Computed values

Pb$_3$SSe$_2$ (P$\bar{3}$m1, trigonal), ε$_{biax}$ = +1.5% in the (0001) plane, all other strains zero by PET-MAD-S 1.6 (machine-learned potential) → energy relative to the unstrained cell 4.286 meV/atom, mean in-plane stress, positive in tension 1.552 GPa
IrCu$_4$Ag (P3m1, trigonal), under uniaxial strain of +2% in the [11$\bar{2}$0] direction by r2SCAN → energy relative to the unstrained cell 1.947 meV/atom, uniaxial stress, positive in tension 2.555 GPa
RhNi2Cu2Al5 (P4mm), +1% biaxial strain in the (001) plane by SevenNet-l3i5 (machine-learned potential) → energy relative to the unstrained cell 0.589 meV/atom, mean in-plane stress, positive in tension 0.787 GPa
BaZnSb2 (P4/nmm), +2.4% biaxial strain in the (001) plane, other dimensions held by rev-vdW-DF2 → energy relative to the unstrained cell 10.98 meV/atom, mean in-plane stress, positive in tension 2.189 GPa